Simulation summary

In_i in amorphous Zr2Al2O7, q = +3, ensemble mean over amorphous models, lowest-energy site in each
functional: DFT (r2SCAN)
remark: a learned potential made the glass
Bader effective charge of In, positive for electron loss: 1.98 e
total spin moment of the cell: 0.0 μB

TiB2 (P6/mmm), added In atom, having taken the site of one B, which it pushed off
functional: DFT (r2SCAN)
QTAIM atomic charge q(In): -0.39 e
In site moment, m(In): 0 μB
defect relaxation volume: 28.1 Å³
nearest In–B separation: 2.05 angstrom
nearest In–Ti separation: 2.52 angstrom

alpha-quartz SiO2(0001) bearing 9.7 geminal silanol groups per square nanometer, In atom (in C2H6In; bonded to 2 C, and to 2 O of the surface) of the adsorbed product of the step O-H* + InMe3 → O-InMe2* + CH4, at a coverage of 0.70/nm²
functional: r²SCAN on r²SCAN+rVV10 geometries
remark: the product may have lower forms
Bader charge on In in the ground state: 1.41 e
final-state partial charge on In from Bader analysis, including the charge of the core hole: 1.83 e
change in adsorbate Bader electron population from the ground state to the core-hole state (overestimates electron transfer): 0.18

cubic InP (F-43m, #216), P vacancy next to C substituting for P, net charge +2 e
functional: DFT (r2SCAN)
q_Bader(In) for one atom 5.0 Å from the defect center: 0.76 e
q_Bader(P) averaged over 4 atoms 5.4 Å from the defect center: -0.82 e
q_Bader(P) averaged over 3 atoms 5.6 Å from the defect center: -0.81 e
q_Bader(P) for one atom 6.2 Å from the defect center: -0.82 e
q_Bader(P) for one atom 6.4 Å from the defect center: -0.81 e